* Ta2CoMo6 [C2/m]: PET-OMat-S (machine-learned potential) (remark: without LO-TO splitting) highest-frequency Γ mode without LO–TO splitting 248 cm-1
* CrNi3S4 [P-43m]: r2SCAN (remark: without LO-TO splitting) highest-frequency Γ mode without LO–TO splitting 474 cm-1
* Nb8Re [I4/mmm]: PBEsol (remark: without LO-TO splitting) highest-frequency Γ mode without LO–TO splitting 219 cm-1
* Sn3SeTe2 [P-3m1], ε_[0001] = -0.5%, uniaxial: PET-OMAD-S (machine-learned potential) (remark: without LO-TO splitting) highest-frequency Γ mode without LO–TO splitting 136 cm-1
* Sc4Ni [I4/m]: PET-OMat-S (machine-learned potential) (remark: without LO-TO splitting) highest-frequency Γ mode without LO–TO splitting 216 cm-1
* U3Si [I4/mmm]: PBEsol (remark: without LO-TO splitting) highest-frequency Γ mode without LO–TO splitting 305 cm-1
* ZnWN2 [P63/mmc]: MACE-MPA-0 (machine-learned potential) (remark: doubtful: it relaxed to a cell whose proportions differ from the given one's by over 8%; without LO-TO splitting) highest-frequency Γ mode without LO–TO splitting 566 cm-1
* GeSc2Te4 [I-4m2]: PET-OMAD-S (machine-learned potential) (remark: without LO-TO splitting) highest-frequency Γ mode without LO–TO splitting 216 cm-1